r²SCAN predicts that Bi1 Ga1 O3(152) (#63) has a surface formation energy of 0.49 J/m2.